Formula	System	Functional	Remark	¹⁷O quadrupolar coupling constant C_Q [MHz]
amorphous In-Ga-O with In:Ga = 2:1	O atom (bonded to 3 In and 1 Ga at 1.94 to 2.44 Å), defect-free, quenched sample 2	r²SCAN with semicore states	such values missed their lab check; a learned potential made the glass	3.56